crystal; space group; case; theory; remark; result
C on N's site beside a vacancy of N in free-standing monolayer h-BN; -; -; r2SCAN+rVV10; such values missed their lab check; "trap level Et − Ev (+1/0) 0.12 eV; (+1/0) transition level referenced to vacuum -5.92 eV; acceptor ionization energy (0/−1) 4.20 eV; (0/-1) transition level referenced to vacuum -1.84 eV"
six-coordinate site of α-AlF3(01-12); -; reaction Al* + F* + Hacac(g) → Al(acac)* + HF(g) at a top Al atom (originally bonded to 6 F), 1.92 nm² cell; r2SCAN+rVV10; not checked against measurements; reaction energy of ligand uptake -1.25 eV
alpha-quartz SiO2; P3221, #154; pair made of an O vacancy defect and a C atom occupying a Si lattice site (v_O–C_Si), net spin 0 μB at charge 0 and 1 μB at charge -1, in a metastable form at charge 0; HISS; "it has rearranged away from the named sites; such values missed their lab check"; "Eem^vert (e⁻ capture, initial q = 0) 1.39 eV; vertical absorption energy for exciting an electron from the defect at charge -1 to the conduction band 4.80 eV; photon energy of vertical emission on hole capture at charge -1, if radiative 4.17 eV; vertical valence-band-to-defect transition energy, initial charge 0 7.58 eV"
rutile (TiO2); -; O vacancy defect (v_O), charge 0, spin 1, about C1 symmetry, nucleus: O with 3 Ti at 1.87 to 2.00 Å, 9.32 Å from the atom with the most spin; r2SCAN on HSE06 geometries; -; site spin magnetisation (Voronoi-cell integration) 0.011 electrons